DFT-LDA gives a neutral C interstitial in Ni2Al5 in P63/mmc (28-atom cell) a D(E) averaged from about 0.4 eV below to about 0.4 eV above EF of 0.350 states/eV per atom. MACE-MPA-0 (machine-learned potential) predicts that the (100) surface of TiPtSi2 in Pmn21, orthorhombic (6.1 Å film) has a surface energy per unit area of 1.19 J m-2. GGA-PBEsol predicts that the (11-20) surface of YAl3N4 in P3m1 (8.2 Å film) has an ionization energy of 4.55 eV. GGA-PBEsol gives Si_Ni⁰ in fluorite-type NiSi2 (24-atom cell) a D(E) averaged from about 0.4 eV below to about 0.4 eV above EF of 0.290 states/eV per atom.